DFT results

Compound; Theory; Remark; Work of separation [J/m²]
silver gallium sulfide (101) with a nickel monosilicide (011) overlayer; r2SCAN+rVV10; this method failed a lab check: work of separation; 1.47
hexagonal molybdenum disulfide (0001) with a niobium diarsenide (20-1) overlayer, lattice match 2; r2SCAN+rVV10; this method failed a lab check: work of separation; 0.389